Computed values

1. clean copper (110) surface, MoCl5 adsorbed on a full inhibitor layer of (dimethylamino)trimethylsilane (bound by SiMe3(NMe2) → SiC5H14N* + ½ H2; 1.9 per nm²), surface cell area 1.08 nm², p = 10 Pa: transition-state theory on optB88-vdW//r2SCAN+rVV10 (remark: not checked against measurements; the inhibitors move aside, over an unknown barrier; with estimated vibrations) base-10 logarithm of the equilibrium fractional coverage of the intact adsorbate at 400 °C, without reactions 0.0
2. TiN (100), bare, Mo(CO)6 adsorbed on a full inhibitor layer of benzaldehyde (bound by benzaldehyde → benzaldehyde*; 2.2 per nm²), surface cell area 1.78 nm², p = 10 Pa: transition-state theory on r2SCAN+rVV10 (remark: not checked against measurements; its electronic state is in doubt; with estimated vibrations) base-10 logarithm of the equilibrium fractional coverage of the intact adsorbate at 250 °C, without reactions -7.3